First-principles data

| crystal | space group | case | method | remark | result |
|---|---|---|---|---|---|
| reaction Ni(acac)2* → Ni(acac)* + acac* on Ni/Si-terminated NiSi(010) (axes b < a < c) | - | acac: acetylacetonate | harmonic transition-state theory on r²SCAN+rVV10//rev-vdW-DF2 | the same calculation in rev-vdW-DF2 missed its lab check on barriers; the surface itself rearranges; the barrier may be far too high, as the path may not begin at the reactant's lowest pose | log10 k<sub>fwd</sub> (s⁻¹) at 200 °C 8.3; log10 k<sub>fwd</sub> (s⁻¹) at 300 °C 9.4; log10 k<sub>fwd</sub> (s⁻¹) at 400 °C 10.1; log10(k<sub>rev</sub>/s⁻¹) at 300 °C, per site at unit coverages -3.1; log10 of the reactive sticking probability at 300 °C 0.0 |
| ZnTe | - | Sn<sub>Zn</sub>, zero net charge, vacancy-interstitial-type complex with tin off-center, concentration 1x10^20 cm^-3 | HSE06 (partly with r²SCAN force constants) + T-matrix and Boltzmann transport | the same calculation in r2SCAN missed its lab check | phonon thermal conductivity at room temperature with the defect's mass mismatch but unchanged force constants 16.2 W m-1 K-1; lattice thermal conductivity κ<sub>L</sub> at room temperature including only the force-constant perturbation of the defect 8.34 W m-1 K-1 |
| Si | - | C<sub>Si</sub>–Cl<sub>i</sub> complex, spin state with total moment 1 μB for defect charge 0 and 0 μB for defect charge -1, metastable form of the defect at charge -1 | DD-r²SCAN | one charge would lose its carrier to a band; such values missed their lab check | free-to-bound emission linewidth at 0 K (hole capture in charge state -1) 0.16 eV |
| zinc substituting for hafnium near the interface of amorphous HfO<sub>2</sub> on amorphous InGaZn<sub>4</sub>O<sub>7</sub> | - | at a depth of 1.0 Å in amorphous HfO<sub>2</sub> from interface 2, 7-fold coordinated by O | HSE | one site in one model; a metastable level; not converged with the cell's size; this method missed its lab check | Fermi level above the amorphous InGaZn<sub>4</sub>O<sub>7</sub> VBM at which charge states -1 and -2 have equal formation energy 1.42 eV; trap depth below the conduction band of amorphous InGaZn<sub>4</sub>O<sub>7</sub>, -1/-2 transition 1.05 eV; Fermi level above the amorphous HfO<sub>2</sub> VBM at which charge states -1 and -2 have equal formation energy 1.41 eV; trap depth below the conduction band of amorphous HfO<sub>2</sub>, -1/-2 transition 4.14 eV |
| InAl<sub>3</sub>As<sub>4</sub> | No. 215 | Al-site vanadium, chemically ordered alloy, elemental reservoirs (Δμ<sub>i</sub> = 0 for all species) | HSE | a hybrid suits this metal reservoir poorly; not checked against measurements | formation energy ΔE<sub>f</sub> with the Fermi level at the center of the bandgap 0.57 eV; equilibrium charge state for a mid-gap Fermi level 0.00 e; formation energy at the VBM for charge state 0 0.57 eV; formation energy at the VBM for charge state -1 2.00 eV |
| Ru(CH3C(O)CHC(CH2)O)(acac)2 adsorbed on Al/Ru-terminated RuAl(110) | - | acac: acetylacetonate | rev-vdW-DF2 | - | net charge of the adsorbed species by Bader analysis -2.23 e; ΔΦ (after minus before adsorption) at one adsorbate per 1.77 nm² -1.29 eV; ω<sub>max</sub> of the adsorbate (harmonic) 3104 cm⁻¹ |
| polar orthorhombic (Pca21) Hf0.5Zr0.5O2 with Gd on 12.5% of the cation sites and compensating vacancies on 3.12% of the O sites | - | (001) film at -2% biaxial strain, one quasi-random Hf14Zr14Gd4O62 cell, uniform polarization reversal with oxygen crossing the cation planes, through Pbcm | r²SCAN+rVV10 | this method missed its lab check; real films switch at far lower fields | E<sub>c</sub> (intrinsic, max. path slope, forward) 20.9 MV/cm; backward intrinsic coercive field (maximum-slope estimate from the switching path) 16.8 MV/cm |
| HfZrO<sub>4</sub> | No. 7 | Mg<sub>Hf</sub>–Si<sub>Hf</sub> complex, polar orthorhombic phase, Hf and Zr in alternate (001) planes, charge -2, atom: Si with 4 O at 1.60 to 1.69 Å and 1 Zr at 2.92 Å, part of the defect | PBEsol ΔSCF on r²SCAN geometries | such values missed their lab check; the frozen core may make Si's shifts 10 to 20% too large | Si 2p BE shift referenced to the silicon-on-hafnium defect with charge 0 -0.53 eV |
| ligand-exchange pathway from AlF<sub>3</sub> + SiH(CH<sub>3</sub>)<sub>3</sub> to AlHF<sub>2</sub> + SiF(CH<sub>3</sub>)<sub>3</sub> in the gas phase | - | - | PBE0-D3(BJ)//ωB97X-D3(BJ) | not checked against measurements; the saddle lies below the separated products | Δ‡H at 298 K (singlet PES, referenced to separated reactants) 3.4 kJ/mol |
| the reaction HCHO* → CH2* + O* on Ru(0001) precovered with 2.9 PF3 per nm² | - | 1.02 nm² cell | RPBE//rev-vdW-DF2 | - | transition-state energy relative to the adsorbed reactant 0.92 eV; E<sub>TS</sub> − E(separately adsorbed products) 1.77 eV; change in transition-state energy from the clean surface, with both energies relative to the gas 0.15 eV |
| InAlP<sub>2</sub> | No. 115 | Ru<sub>In</sub> | DD-RSH-CAM | - | distance between Ru and its nearest neighbor P in the +1 charge state 2.28 Å; ruthenium displacement from the lattice site in the +1 charge state 0.02 Å; distance between Ru and its nearest neighbor P in the 0 charge state 2.31 Å; ruthenium displacement from the lattice site in the 0 charge state 0.02 Å; distance between Ru and its nearest neighbor P in the -1 charge state 2.31 Å; ruthenium displacement from the lattice site in the -1 charge state 0.01 Å |
| GaAs(110), with one OH on each top Ga and one H on each top As | - | F atom (in F5W; bonded to W; F-W 1.85 Å; one of 4 alike) of the adsorbed product of the step O-H* + WF6 → O-WF5* + HF, coverage 0.74 per nm² | r²SCAN on r²SCAN+rVV10 geometries | the surface is metastable, as it has a lower form; the product may have lower forms | ground-state q<sub>Bader</sub>(F) -0.61 e; difference between the highest and lowest initial-state F 1s shifts of like atoms 0.19 eV |
| InP | - | Sb<sub>In</sub>, total magnetic moment 1 μB for q = +1 and 0 μB for q = 0 | DD-r²SCAN | - | (+/0) level relative to the valence band maximum 1.18 eV; (+/0) level's depth below the conduction band minimum 0.30 eV |
| lithium and niobium co-doped zinc blende GaN, 16.7 at.% Li and 16.7 at.% Nb on the cation sublattice | - | 0 GPa, Ga<sub>32</sub>Li<sub>8</sub>Nb<sub>8</sub>N<sub>48</sub> quasirandom supercell, single configuration | r²SCAN+rVV10 | - | mean Bader charge on Ga atoms 1.63 e; mean Bader charge on Nb atoms 2.34 e; mean Bader charge on Li atoms 0.88 e; mean Bader charge on N atoms -1.62 e |
| amorphous In-Ga-Zn oxide (In:Ga:Zn = 1:4:1) | - | O atom (bonded to 1 In and 3 Ga at 1.89 to 2.21 Å), defect-free, quenched sample 8 | LAK on r²SCAN geometries | such values missed their lab check; a learned potential made the glass | C_Q(¹⁷O) -2.02 MHz |
| Cu diffusion along the Σ19 (331)[1-10] symmetric tilt grain boundary in fcc Al | - | - | RPBE | the same calculation in r2SCAN missed its lab check | energy penalty for substitutional occupancy by Cu relative to its most stable state there 0.09 eV; ΔE(Cu_Al–V_Al) vs. the lowest-energy Cu configuration there 0.41 eV; energy difference between the Cu interstitial or interstitialcy and the most stable state of Cu there 0.00 eV |
| fluorinated wurtzite ZnO(10-10) (11.9 F nm⁻²) | - | etch step *ZnF + HF(g) → *ZnF-F + H (on 1 O), where F is shared with Zn and Zn (HF splitting its H-F bond), site Zn initially bonded to O (1.88 Å), O (1.93 Å), O (1.99 Å) and F (2.05 Å), 1.34 nm² cell | rev-vdW-DF2//r²SCAN+rVV10 | not checked against measurements; the surface is metastable, as it has a lower form | energy of adsorption before reaction (negative = favourable) -0.39 eV; relative energy of the product (separated reactants = 0) -0.76 eV |
| reactant complex of the gas-phase abstraction Sc(Me-amd)3 + OH → Sc(CH3NC(CH3)NCH2)(Me-amd)2 + H2O | - | doublet; Me-amd: N,N'-dimethylacetamidinate | ωB97M-V//ωB97X-D3(BJ) | not checked against measurements | 298 K enthalpy referenced to the isolated reactants -141.4 kJ/mol |
| the 180° domain wall on (010) in polar orthorhombic (Pca21) ZrO2 | - | with the tetragonal pattern kept and the polar layers in register, at +2% biaxial strain across the polar axis | LDA on r²SCAN+rVV10 geometries | not checked against measurements; may be far too low, as this method favours a form midway through the step | coherent domain-wall motion barrier per step, with O kept in its cation tetrahedron 19.8 mJ/m² |
| clean Mo(110) surface | - | F atom (bonded to Si, and to Mo of the surface) of intact adsorbed SiMe3F, surface coverage 0.89 nm⁻² | PBEsol ΔSCF on r²SCAN+rVV10 geometries | its lab check passed, but had no case like this; at best metastable, as a reacted form is lower | F 1s core-level binding energy relative to E<sub>F</sub> (calibrated against one experimental peak) 686.45 eV |
| OH-functionalized amorphous HfO<sub>2</sub> (6.7 groups/nm²) | - | reaction O-H* + AlMe2Cl → O-AlMeCl* + CH4 (first ligand exchange), cell area 1.19 nm² | RPBE//r²SCAN+rVV10 | not checked against measurements; includes a rearrangement of the surface; one patch of a glass that a learned potential made; other bonds change too | pre-reaction adsorption energy (negative = energetically favorable) -1.23 eV |
| a bilayer of PtSSe (Se-Pt-S from the bottom) on PtSe2 midway between AbC AcB and AbC BaC stacking | - | sites lettered from the bottom, anions in capitals, strained to a common lattice | r²SCAN+rVV10 | not checked against measurements | total energy relative to the AbC AcB stacking 22.02 meV per unit cell; van der Waals gap (distance between facing atomic planes) 3.183 Å; potential step ΔV (upper minus lower vacuum) -709.9 mV |
| tetragonal (P42/nmc) phase of Hf<sub>0.5</sub>Zr<sub>0.5</sub>O<sub>2</sub> doped with Sr on 6.25% of cation sites, with 3.12% of the O sites vacant for charge compensation | - | epitaxially strained to the (111) plane of the polar phase at +2% biaxial strain, in its own lowest-energy orientation, single Hf<sub>15</sub>Zr<sub>15</sub>Sr<sub>2</sub>O<sub>62</sub> SQS | r²SCAN+rVV10 | this method missed its lab check; the tetragonal cell is distorted, and is tetragonal only on average | energy relative to the polar orthorhombic Pca2_1 film -20.7 meV per formula unit |
| bare (1-102)-oriented α-Al<sub>2</sub>O<sub>3</sub> substrate | - | ordered monolayer of the phosphonic acid C10H6F17O3P (R-PO(OH)2 → RPO3H* + H*, R = 1H,1H,2H,2H-perfluorodecyl, H* on a surface anion), 3.08 × 10¹⁴ molecules/cm², 3 per cell | rev-vdW-DF2 | this kind of calculation missed its lab check; protons moved, so the layer isn't quite the equation's product | monolayer height, measured from the uncoated surface's highest atom to the molecules' highest atom with H omitted 13.7 Å |